Formula	Space group	Case	Method	ΔH_f [eV per atom]
VMo	No. 221	1 + 1 superlattice	HSE06 hybrid DFT	-0.1
CuHf2Bi3	P-4m2	-	PET-OMat-S (machine-learned potential)	0.0